Simulation summary

| compound | symmetry | method | E<sub>B</sub> of the lowest-lying direct exciton [eV] | index of refraction at 589 nm (excitons included) |
|---|---|---|---|---|
| AlBN<sub>2</sub> | Cm, #8 | HSE06+BSE | 0.588 | 2.297 |